First-principles data

rev-vdW-DF2 run on LiTi2S3Cl3 in #162 finished: magnetic moment per atom = 0.00 μB/atom